First-principles data

We ran DFT-r2SCAN on the (010) orthorhombic SrAu3In3 surface [Pmmn] (terminated by half a layer of SrAuIn, with In beneath) and found that its surface energy is 0.85 J/m2. We ran DFT-r2SCAN on the (011) orthorhombic CaYCuSe3 surface [Cmcm] (Cu-terminated, with Se beneath) and found that its surface energy is 0.49 J/m2. We ran DFT-r2SCAN on the (100) double perovskite strontium magnesium molybdenum oxide surface [I4/m] (O-terminated, with O beneath) and found that its surface energy is 1.19 J/m2. We ran DFT-r2SCAN on the (11-1) surface of HgCd5O6 [C2/m] (ending in O over 2 Cd) and found that its surface energy is 0.85 J/m2. We ran DFT-r2SCAN on the (100) monoclinic Sr6FeIr2O12 surface [C2/m] (terminated by half a layer of Fe, with Sr beneath) and found that its surface energy is 1.15 J/m2. We ran DFT-r2SCAN on the (011) orthorhombic Mg6In5Sn surface [Immm] (terminated by half a layer of Sn, with Mg beneath) and found that its surface energy is 0.67 J/m2. We ran DFT-r2SCAN on the (112) tetragonal CaPdAgGe2 surface [I-4m2] (Ge-terminated, with CaPdAg beneath) and found that its surface energy is 0.88 J/m2. When the (101) tetragonal Pt5AlP surface [P4/mmm] (terminated by half a layer of Pt, with Pt and Pt beneath) is calculated with DFT-r2SCAN, the surface energy is 1.82 J/m2. When the (100) α-niobium(IV) oxide surface [I4_1/a] (O-terminated, with O and Nb beneath) is calculated with DFT-r2SCAN, the surface energy is 1.09 J/m2. We ran r2SCAN+rVV10 on the (102) orthorhombic MgCl2·H2O surface [Pnma] (terminated by half a layer of Cl, with Cl beneath) and found that its surface energy is 0.33 J/m2. We ran r2SCAN+rVV10 on the (001) surface of CdBe4Te5 [I-4m2] (ending in half a plane of Cd over Te) and found that its surface energy is 0.80 J/m2. We ran DFT-r2SCAN on the (111) A15 Mo3Al surface [Pm-3n] (terminated by half a layer of Al, with 3 Mo beneath) and found that its surface energy is 3.31 J/m2. We ran DFT-r2SCAN on the (111) cubic Zr3Al surface [Pm-3m] (Zr3Al-terminated, with Zr3Al beneath) and found that its surface energy is 1.81 J/m2. We ran DFT-r2SCAN on the (100) tetragonal Fe3AlSi2 surface [P4/mmm] (terminated by half a layer of Fe, with AlSi2 beneath) and found that its surface energy is 3.42 J/m2. When the (10-10) hexagonal Sr3GaN3 surface [P6_3/m] (Sr-terminated, with N and Sr beneath) is calculated with DFT-r2SCAN, the surface energy is 1.05 J/m2. We ran DFT-r2SCAN on the (110) orthorhombic Ce3Tl5 surface [Cmcm] (terminated by half a layer of Tl, with Ce beneath) and found that its surface energy is 0.82 J/m2. We ran DFT-r2SCAN on the (111) orthorhombic chromium monoboride surface (B-terminated, with Cr beneath) and found that its surface energy is 2.84 J/m2. When the (100) orthorhombic ScPtGe surface [Pnma] (terminated by half a layer of Sc, with PtGe beneath) is calculated with DFT-r2SCAN, the surface energy is 1.52 J/m2. When the (101) chalcopyrite cadmium germanium diphosphide surface [I-42d] (terminated by half a layer of P, with Cd beneath) is calculated with DFT-r2SCAN, the surface energy is 0.84 J/m2. We ran DFT-r2SCAN on the (010) monoclinic Sr2ZnAl3 surface [Cm] (Sr2ZnAl3-terminated, with Sr2ZnAl3 beneath) and found that its surface energy is 0.90 J/m2. When the (100) B11 TiAu surface (terminated by half a layer of TiAu, with TiAu beneath) is calculated with DFT-r2SCAN, the surface energy is 2.04 J/m2. When the (001) surface of BaSiO3 [P212121] (ending in O over Ba) is calculated with DFT-r2SCAN, the surface energy is 0.48 J/m2. We ran DFT-r2SCAN on the (0001) rhombohedral La6MoO12 surface [R-3] (terminated by 3 O, with 3 O and 3 La beneath) and found that its surface energy is 0.68 J/m2. We ran r2SCAN+rVV10 on the (100) tetragonal Tl2CdSnTe4 surface [I-42m] (terminated by 2 Te, with Tl2CdSn beneath) and found that its surface energy is 0.32 J/m2. When the (001) monoclinic lithium manganate surface [C2/m] (terminated by half a layer of Mn, with Li beneath) is calculated with r2SCAN+U, the surface energy is 1.17 J/m2. When the (010) orthorhombic In3Se2 surface [Fdd2] (terminated by half a layer of In, with Se beneath) is calculated with r2SCAN+rVV10, the surface energy is 0.41 J/m2. When the (210) cubic Cd4Te3Se surface [P-43m] (terminated by half a layer of TeSe, with Cd beneath) is calculated with r2SCAN+rVV10, the surface energy is 0.57 J/m2. When the (100) monoclinic Ni2Te3O8 surface [C2/c] (terminated by half a layer of O, with half a layer of Te, half a layer of O and O beneath) is calculated with r2SCAN+U, the surface energy is 0.53 J/m2. We ran r2SCAN+rVV10 on the (11-21) surface of YbMg2Bi2 [P-3m1] (ending in Mg over Bi) and found that its surface energy is 0.89 J/m2. When the (111) tetragonal Fe2RhPt surface [P4/mmm] (Fe2RhPt-terminated, with Fe2RhPt beneath) is calculated with DFT-r2SCAN, the surface energy is 2.15 J/m2. When the (10-11) trigonal Zr6N surface [P-31m] (Zr-terminated, with Zr, Zr and N beneath) is calculated with DFT-r2SCAN, the surface energy is 2.08 J/m2. When the (100) cubic Laves phase HfW2 surface (terminated by half a layer of W, with Hf beneath) is calculated with DFT-r2SCAN, the surface energy is 3.40 J/m2.